Computed values

BaCaCoN$_{2}$ in C2/m
functional: r2SCAN
remark: not an altermagnet
current spin polarization P (maximized over direction): 0.00 %
maximum altermagnetic spin splitting: 0.00 eV
avg. altermagnetic splitting ΔE$_{avg}$: 0.000 eV

Sr2ScRuO6 in P-1, #2
functional: r2SCAN
ΔE$_{f}$: -2.77 eV/atom